NaSrSbCl6 in P312 by HLE17 (remark: doubtful) → directionally averaged hole effective mass (harmonic mean) 1.933 m₀
rhombohedral trinickel tetraselenide in No. 166 by r²SCAN+rVV10 → formation energy -0.3 eV per atom
trigonal Ti3S3Se2Te in No. 156 by GFN1-xTB (tight binding) (remark: doubtful: it relaxed to a cell whose proportions differ from the given one's by over 8%) → atomic volume 18 Å³ per atom
orthorhombic PbCuHf in No. 62, +1% biaxial strain in the (100) plane by MACE-MPA-0 (machine-learned potential) (remark: doubtful: it relaxed to a cell whose proportions differ from the given one's by over 8%) → strain energy per atom 1.789 meV per atom, half-trace of the in-plane stress tensor (compression negative) 1.396 GPa
tetragonal PtCo4Fe5 in No. 123 by EAM (force field) (remark: doubtful: it relaxed to a cell whose proportions differ from the given one's by over 8%) → elastic stiffness constant C44 128.0 GPa, isotropic Poisson ratio (VRH) 0.339, longitudinal wave velocity of the polycrystalline aggregate 5.423 km s⁻¹, aggregate shear-wave velocity VS 2.678 km s⁻¹, θD from elastic constants 396.8 K
Y2CuZn4Ga3 in P-4m2, +1% biaxial strain in the (100) plane by DFT-r2SCAN → atomic volume 18 Å³ per atom
orthorhombic nitrogen in No. 20, at 1.5 GPa by rev-vdW-DF2 → median optical excitation energy 10.53 eV
orthorhombic C14H8Se2 in No. 61, at 4 GPa by r²SCAN+D3(BJ) → electron effective mass m* 1.42 m₀
monoclinic Sn2Au5Cu5 in No. 3, at 5 GPa by DFT-PBEsol → mean density of states in a window of roughly ±0.4 eV centred on EF 0.284 states/eV per atom
hexagonal ordered Cd2PdGa0.5Al0.5 in No. 187, on the lattice of Mg4Pd2GaAl by DFT-PBEsol → mean density of states in a window of roughly ±0.2 eV centred on EF 0.225 states/eV per atom
trigonal Sn4CuNi2Co in No. 156, +3.38% shear strain between [0001] and [11-20] by rVV10 → computed electronic band gap 0.0 eV
tetragonal ordered HgS0.25Se0.25Te0.5 in No. 82, +2.4% biaxial strain in the (100) plane, other dimensions held by N12 → strain energy per atom 9.108 meV per atom, half-trace of the in-plane stress tensor (compression negative) 1.937 GPa
monoclinic ordered In0.5Ga0.25Al0.25Sb0.5As0.5 in No. 8 by DFT-r2SCAN → formation energy -0.3 eV per atom
hexagonal GaV2B in No. 194 by DFT-PBEsol → atomic volume 12 Å³ per atom
triclinic ordered GaTe0.25Se0.25S0.5 in No. 1 by PBEsol0 → computed electronic band gap 2.5 eV
rhombohedral Al3CuCo3 in No. 160 by PET-OMat-S (machine-learned potential) → compression modulus 133 GPa
Pb4Bi4Se5Te5 in Pm, +1.6% biaxial strain in the (001) plane by r²SCAN+rVV10 → lattice constant a 7.656 Å, lattice constant b 4.427 Å, c 17.10 Å, mass density 7.730 g/cc, average nearest-neighbor distance ⟨dNN⟩ 3.033 Å, min. Bi–1NN distance 2.864 Å
Ti3MoCo2Si3 in Amm2, -1% biaxial strain in the (001) plane by DFT-HSE06 → computed electronic band gap 0.0 eV
monoclinic Co2WMnTi8 in No. 12, +3% shear strain between [100] and [010] by SevenNet-l3i5 (machine-learned potential) → strain energy per atom 1.829 meV per atom, shearing stress (τ) 1.315 GPa
hexagonal molybdenum(VI) oxide in No. 191 by SCAN+rVV10 → formation energy -1.8 eV per atom; vs observed: MoO3 (molybdite, Pnma): formation enthalpy -745.2 kJ/mol (298.15 K)
CaTiPb2O6 in F-43m by DFT-PBEsol → electron effective mass m* 0.37 m₀
orthorhombic ordered Cs1.5Rb0.5IrClBr5 in No. 25 by DFT-HSE06 → total magnetic moment per atom 0.1 μ_B/atom
orthorhombic ordered Rb0.5Na2.5As in No. 71, +1% biaxial strain in the (010) plane, other dimensions held by PBE0 → computed direct band gap 0.918 eV
tetragonal Co8Nb in No. 139 by DFT-PBEsol → total magnetic moment per atom 1.1 μ_B/atom